DFT results

LAK run on ordered SnSe0.75S0.25 (space group Cm, no. 8) (remark: doubtful: it includes the strain energy of another functional's geometry) finished: E_mix (ref. SnS and SnSe, both P21/m) = 1.652 meV/atom